According to DFT (r2SCAN), an O atom (bonded to 4 In; 3.14 Å from the defect) at an O vacancy holding two H (charge +2; as one H on metal and a hydroxyl; the missing O was bonded to 1 In and 2 Zn; nearest metals Zn at 1.9 Å, Zn at 2.0 Å, In at 2.1 Å, In at 3.3 Å and Ga at 3.4 Å) in a-In–Ga–Zn–O with cation ratio In:Ga:Zn = 3:1:2 (remark: not checked against measurements; a learned potential made the glass; without the cell's charged background, about 0.2 eV higher per unit of positive charge; with the core hole its sign may differ) has an initial-state ΔBE(O 1s) vs. the O mean in the defect-free film of 0.06 eV and a ΔE_B(O 1s, initial state) with respect to the same site in the defect-free cell of 0.09 eV.
At the DFT (r2SCAN) level, an O atom (neighbours Zn at 1.92 Å (which has 3 O), Zn at 1.93 Å (4 O), Zn at 1.97 Å (4 O), Zn at 2.13 Å (5 O); 3.31 Å from the defect) at an O vacancy (charge +2; the missing O was bonded to 1 In and 3 Zn; nearest metals Zn at 2.3 Å, In at 2.4 Å, Zn at 2.8 Å, Zn at 2.9 Å and Zn at 3.0 Å) in amorphous In-Zn oxide (In:Zn = 1:2) (remark: not checked against measurements; a learned potential made the glass; without the cell's charged background, about 0.2 eV higher per unit of positive charge; with the core hole its sign may differ) shows an initial-state ΔBE(O 1s) vs. the O mean in the defect-free film of 0.46 eV and a ΔE_B(O 1s, initial state) with respect to the same site in the defect-free cell of 0.75 eV.
According to DFT (r2SCAN), an O atom (bonded to 2 In, 1 Ga and 1 Zn; 2.78 Å from the defect) at an O vacancy (charge +2; the missing O was bonded to 2 In and 1 Zn; nearest metals In at 2.3 Å, In at 2.5 Å, Zn at 2.8 Å, Ga at 2.9 Å and Ga at 3.0 Å) in amorphous In-Ga-Zn oxide (In:Ga:Zn = 2:1:3) (remark: not checked against measurements; a learned potential made the glass; without the cell's charged background, about 0.2 eV higher per unit of positive charge; with the core hole its sign may differ) has an initial-state ΔBE(O 1s) vs. the O mean in the defect-free film of 0.83 eV and a ΔE_B(O 1s, initial state) with respect to the same site in the defect-free cell of 0.23 eV.
According to DFT (r2SCAN), an O atom (bonded to 3 Ga; 3.94 Å from the defect) at an O vacancy (charge +2; the missing O was bonded to 3 Ga; nearest metals Ga at 2.0 Å, Ga at 2.1 Å, Ga at 2.7 Å, Ga at 2.7 Å and Zn at 3.2 Å) in a-GaZnO (Ga:Zn = 5:1) (remark: not checked against measurements; a learned potential made the glass; without the cell's charged background, about 0.2 eV higher per unit of positive charge; with the core hole its sign may differ) has an initial-state ΔBE(O 1s) vs. the O mean in the defect-free film of 1.19 eV and a ΔE_B(O 1s, initial state) with respect to the same site in the defect-free cell of 0.45 eV.
According to DFT (r2SCAN), an O atom (bonded to 3 Ga; 3.99 Å from the defect) at interstitial H (charge +1; as a hydroxyl; nearest metals Ga at 2.4 Å, In at 2.6 Å, In at 2.7 Å, In at 3.0 Å and Ga at 3.1 Å) in a-InGaO (In:Ga = 1:2) (remark: not checked against measurements; a learned potential made the glass; without the cell's charged background, about 0.2 eV higher per unit of positive charge; with the core hole its sign may differ) has an initial-state ΔBE(O 1s) vs. the O mean in the defect-free film of 0.68 eV and a ΔE_B(O 1s, initial state) with respect to the same site in the defect-free cell of 0.11 eV.
According to DFT (r2SCAN), an O atom (bonded to 1 Ga and 2 Zn; 2.85 Å from the defect) at an O vacancy (charge +2; the missing O was bonded to 4 Zn; nearest metals Zn at 2.1 Å, Zn at 2.4 Å, Zn at 2.6 Å, Zn at 3.0 Å and Ga at 3.2 Å) in amorphous Ga-Zn oxide (Ga:Zn = 1:5) (remark: not checked against measurements; a learned potential made the glass; includes a lasting rearrangement of the glass; without the cell's charged background, about 0.2 eV higher per unit of positive charge; with the core hole its sign may differ) has an initial-state ΔBE(O 1s) vs. the O mean in the defect-free film of 0.63 eV and a ΔE_B(O 1s, initial state) with respect to the same site in the defect-free cell of 0.37 eV.
At the DFT (r2SCAN) level, an O atom (bonded to 2 Ga and 1 Zn; 3.24 Å from the defect) at an O vacancy holding two H (charge 0; as two H on metals; the missing O was bonded to 1 Ga and 3 Zn; nearest metals Ga at 1.8 Å, Zn at 2.1 Å, Zn at 2.2 Å, Zn at 3.1 Å and Zn at 3.2 Å) in amorphous Ga-Zn oxide (Ga:Zn = 1:2) (remark: not checked against measurements; a learned potential made the glass; includes a lasting rearrangement of the glass; with the core hole its sign may differ) shows an initial-state ΔBE(O 1s) vs. the O mean in the defect-free film of 0.28 eV and a ΔE_B(O 1s, initial state) with respect to the same site in the defect-free cell of 0.31 eV.
At the DFT (r2SCAN) level, an O atom (bonded to 3 In; 3.82 Å from the defect) at interstitial H (charge -1; as H on metal; nearest metals In at 1.8 Å, In at 1.9 Å, In at 3.0 Å, In at 3.1 Å and In at 3.1 Å) in amorphous In-Ga oxide (In:Ga = 3:1) (remark: not checked against measurements; a learned potential made the glass; usually not the lowest form at this charge; without the cell's charged background, about 0.2 eV higher per unit of positive charge; with the core hole its sign may differ) shows an initial-state ΔBE(O 1s) vs. the O mean in the defect-free film of -0.76 eV and a ΔE_B(O 1s, initial state) with respect to the same site in the defect-free cell of -0.35 eV.
At the DFT (r2SCAN) level, an O atom (bonded to 2 In and 2 Zn; 3.92 Å from the defect) at interstitial H (charge +1; as a hydroxyl; nearest metals Zn at 2.5 Å, In at 2.6 Å, In at 2.7 Å, Zn at 2.9 Å and In at 3.1 Å) in a-In–Ga–Zn–O with cation ratio In:Ga:Zn = 2:1:2 (remark: not checked against measurements; a learned potential made the glass; without the cell's charged background, about 0.2 eV higher per unit of positive charge; with the core hole its sign may differ) shows an initial-state ΔBE(O 1s) vs. the O mean in the defect-free film of 0.34 eV and a ΔE_B(O 1s, initial state) with respect to the same site in the defect-free cell of 0.06 eV.
At the DFT (r2SCAN) level, an O atom (bonded to 2 In and 1 Ga; 2.82 Å from the defect) at interstitial H (charge -1; as H on metal; nearest metals In at 1.8 Å, In at 1.9 Å, Zn at 2.8 Å, Ga at 2.9 Å and Zn at 3.2 Å) in amorphous In-Ga-Zn oxide (In:Ga:Zn = 5:1:3) (remark: not checked against measurements; a learned potential made the glass; usually not the lowest form at this charge; without the cell's charged background, about 0.2 eV higher per unit of positive charge; with the core hole its sign may differ) shows an initial-state ΔBE(O 1s) vs. the O mean in the defect-free film of 0.15 eV and a ΔE_B(O 1s, initial state) with respect to the same site in the defect-free cell of 0.13 eV.
At the DFT (r2SCAN) level, an O atom (bonded to 4 In; 2.79 Å from the defect) at an O vacancy (charge 0; the missing O was bonded to 4 In; nearest metals In at 1.6 Å, In at 1.9 Å, In at 2.0 Å, In at 2.7 Å and In at 3.6 Å) in a-In–Ga–Zn–O with cation ratio In:Ga:Zn = 4:1:1 (remark: not checked against measurements; a learned potential made the glass; with the core hole its sign may differ) shows an initial-state ΔBE(O 1s) vs. the O mean in the defect-free film of 0.46 eV and a ΔE_B(O 1s, initial state) with respect to the same site in the defect-free cell of 0.15 eV.
At the DFT (r2SCAN) level, an O atom (bonded to 3 In and 1 Zn; to 4 In and 1 Zn without the defect; 2.49 Å from the defect) at an O vacancy (charge +2; the missing O was bonded to 3 In and 1 Zn; nearest metals In at 2.0 Å, Zn at 2.4 Å, In at 2.5 Å, In at 2.6 Å and Zn at 3.2 Å) in amorphous In-Zn oxide (In:Zn = 2:1) (remark: not checked against measurements; a learned potential made the glass; without the cell's charged background, about 0.2 eV higher per unit of positive charge; with the core hole its sign may differ) shows an initial-state ΔBE(O 1s) vs. the O mean in the defect-free film of 0.02 eV and a ΔE_B(O 1s, initial state) with respect to the same site in the defect-free cell of -0.05 eV.
According to DFT (r2SCAN), an O atom (bonded to 1 In and 2 Ga; 2.86 Å from the defect) at an O vacancy (charge +2; the missing O was bonded to 3 In and 1 Ga; nearest metals In at 2.4 Å, In at 2.4 Å, Ga at 2.5 Å, In at 2.6 Å and Ga at 3.1 Å) in amorphous In-Ga oxide (In:Ga = 1:1) (remark: not checked against measurements; a learned potential made the glass; includes a lasting rearrangement of the glass; without the cell's charged background, about 0.2 eV higher per unit of positive charge; with the core hole its sign may differ) has an initial-state ΔBE(O 1s) vs. the O mean in the defect-free film of 0.06 eV and a ΔE_B(O 1s, initial state) with respect to the same site in the defect-free cell of 0.34 eV.
At the DFT (r2SCAN) level, an O atom (bonded to 3 In and 1 Zn; 3.45 Å from the defect) at an O vacancy (charge +2; the missing O was bonded to 1 In and 2 Ga; nearest metals Ga at 2.2 Å, In at 2.2 Å, Ga at 2.8 Å, Zn at 3.0 Å and In at 3.1 Å) in a-In–Ga–Zn–O with cation ratio In:Ga:Zn = 2:3:1 (remark: not checked against measurements; a learned potential made the glass; without the cell's charged background, about 0.2 eV higher per unit of positive charge; with the core hole its sign may differ) shows an initial-state ΔBE(O 1s) vs. the O mean in the defect-free film of -0.52 eV and a ΔE_B(O 1s, initial state) with respect to the same site in the defect-free cell of 0.04 eV.
According to DFT (r2SCAN), an O atom (bonded to 2 In and 1 Ga; 3.40 Å from the defect) at interstitial H (charge +1; as a hydroxyl; nearest metals In at 2.4 Å, In at 2.4 Å, In at 2.7 Å, Ga at 2.7 Å and Ga at 2.9 Å) in a-InGaO (In:Ga = 2:1) (remark: not checked against measurements; a learned potential made the glass; without the cell's charged background, about 0.2 eV higher per unit of positive charge; with the core hole its sign may differ) has an initial-state ΔBE(O 1s) vs. the O mean in the defect-free film of -0.34 eV and a ΔE_B(O 1s, initial state) with respect to the same site in the defect-free cell of 0.07 eV.
At the DFT (r2SCAN) level, an O atom (bonded to 2 Ga and 1 Zn; 2.59 Å from the defect) at interstitial H (charge -1; as H on metal; nearest metals Ga at 1.6 Å, Zn at 2.1 Å, Ga at 2.3 Å, Ga at 2.9 Å and Ga at 3.1 Å) in a-GaZnO (Ga:Zn = 2:1) (remark: not checked against measurements; a learned potential made the glass; usually not the lowest form at this charge; includes a lasting rearrangement of the glass; without the cell's charged background, about 0.2 eV higher per unit of positive charge; with the core hole its sign may differ) shows an initial-state ΔBE(O 1s) vs. the O mean in the defect-free film of -0.65 eV and a ΔE_B(O 1s, initial state) with respect to the same site in the defect-free cell of -0.57 eV.
According to DFT (r2SCAN), an O atom (bonded to 2 In and 1 Ga; 3.76 Å from the defect) at interstitial H (charge -1; as H on metal; nearest metals In at 1.8 Å, In at 3.0 Å, Ga at 3.1 Å, Ga at 3.2 Å and Ga at 3.2 Å) in a-In–Ga–Zn–O with cation ratio In:Ga:Zn = 1:4:1 (remark: not checked against measurements; a learned potential made the glass; usually not the lowest form at this charge; includes a lasting rearrangement of the glass; without the cell's charged background, about 0.2 eV higher per unit of positive charge; with the core hole its sign may differ) has an initial-state ΔBE(O 1s) vs. the O mean in the defect-free film of -0.16 eV and a ΔE_B(O 1s, initial state) with respect to the same site in the defect-free cell of -0.29 eV.
According to DFT (r2SCAN), an O atom (bonded to 2 Ga and 1 Zn; 2.61 Å from the defect) at interstitial H (charge -1; as H on metal; nearest metals Ga at 1.8 Å, In at 2.1 Å, Ga at 2.5 Å, Zn at 2.6 Å and Ga at 2.6 Å) in a-In–Ga–Zn–O with cation ratio In:Ga:Zn = 1:3:2 (remark: not checked against measurements; a learned potential made the glass; usually not the lowest form at this charge; without the cell's charged background, about 0.2 eV higher per unit of positive charge; with the core hole its sign may differ) has an initial-state ΔBE(O 1s) vs. the O mean in the defect-free film of -0.40 eV and a ΔE_B(O 1s, initial state) with respect to the same site in the defect-free cell of -0.34 eV.
According to DFT (r2SCAN), an O atom (bonded to 2 Ga and 2 Zn; 3.75 Å from the defect) at interstitial H (charge -1; as a hydroxyl; nearest metals Zn at 2.2 Å, Zn at 2.4 Å, Ga at 2.5 Å, Ga at 3.0 Å and Ga at 3.0 Å) in amorphous Ga-Zn oxide (Ga:Zn = 1:1) (remark: not checked against measurements; a learned potential made the glass; metals trap two of the electrons; includes a lasting rearrangement of the glass; without the cell's charged background, about 0.2 eV higher per unit of positive charge; with the core hole its sign may differ) has an initial-state ΔBE(O 1s) vs. the O mean in the defect-free film of 0.30 eV and a ΔE_B(O 1s, initial state) with respect to the same site in the defect-free cell of 0.14 eV.
According to DFT (r2SCAN), an O atom (bonded to 2 In and 1 Ga; to 3 In and 1 Ga without the defect; 2.70 Å from the defect) at an O vacancy holding two H (charge 0; as two H on metals; the missing O was bonded to 3 In; nearest metals In at 1.9 Å, In at 2.1 Å, In at 2.3 Å, In at 3.1 Å and Ga at 3.4 Å) in a-In–Ga–Zn–O with cation ratio In:Ga:Zn = 2:1:1 (remark: not checked against measurements; a learned potential made the glass; with the core hole its sign may differ) has an initial-state ΔBE(O 1s) vs. the O mean in the defect-free film of -0.13 eV and a ΔE_B(O 1s, initial state) with respect to the same site in the defect-free cell of -0.18 eV.
At the DFT (r2SCAN) level, an O atom (bonded to 2 In and 2 Zn; 2.57 Å from the defect) at interstitial H (charge +1; as a hydroxyl; nearest metals In at 2.4 Å, Zn at 2.5 Å, In at 2.6 Å, In at 2.7 Å and In at 3.0 Å) in amorphous In-Ga-Zn oxide (In:Ga:Zn = 5:1:6) (remark: not checked against measurements; a learned potential made the glass; without the cell's charged background, about 0.2 eV higher per unit of positive charge; with the core hole its sign may differ) shows an initial-state ΔBE(O 1s) vs. the O mean in the defect-free film of 0.05 eV and a ΔE_B(O 1s, initial state) with respect to the same site in the defect-free cell of 0.18 eV.
According to DFT (r2SCAN), an O atom (bonded to 1 In and 2 Ga; 3.39 Å from the defect) at an O vacancy (charge +2; the missing O was bonded to 2 In and 2 Ga; nearest metals Ga at 1.7 Å, Ga at 2.2 Å, In at 2.5 Å, In at 2.9 Å and Ga at 3.1 Å) in amorphous In-Ga oxide (In:Ga = 1:5) (remark: not checked against measurements; a learned potential made the glass; includes a lasting rearrangement of the glass; without the cell's charged background, about 0.2 eV higher per unit of positive charge; with the core hole its sign may differ) has an initial-state ΔBE(O 1s) vs. the O mean in the defect-free film of -0.20 eV and a ΔE_B(O 1s, initial state) with respect to the same site in the defect-free cell of -0.47 eV.
At the DFT (r2SCAN) level, an O atom (bonded to 3 Ga; 3.18 Å from the defect) at an O vacancy with one H 2.9 Å away (charge -1; as H on metal; the missing O was bonded to 3 Ga; the metals nearest to the vacant site are Ga at 1.3 Å, Ga at 1.6 Å, Ga at 2.6 Å, Ga at 3.5 Å and Ga at 3.5 Å) in amorphous Ga2O3 (remark: not checked against measurements; a learned potential made the glass; metals trap two of the electrons; without the cell's charged background, about 0.2 eV higher per unit of positive charge; with the core hole its sign may differ) shows an initial-state ΔBE(O 1s) vs. the O mean in the defect-free film of -0.33 eV and a ΔE_B(O 1s, initial state) with respect to the same site in the defect-free cell of -0.20 eV.
According to DFT (r2SCAN), an O atom (bonded to 3 In and 1 Zn; 2.89 Å from the defect) at interstitial H (charge -1; as H on metal; nearest metals In at 1.8 Å, Ga at 2.4 Å, Ga at 2.9 Å, In at 2.9 Å and Zn at 3.0 Å) in a-In–Ga–Zn–O with cation ratio In:Ga:Zn = 3:2:1 (remark: not checked against measurements; a learned potential made the glass; usually not the lowest form at this charge; without the cell's charged background, about 0.2 eV higher per unit of positive charge; with the core hole its sign may differ) has an initial-state ΔBE(O 1s) vs. the O mean in the defect-free film of 0.15 eV and a ΔE_B(O 1s, initial state) with respect to the same site in the defect-free cell of 0.04 eV.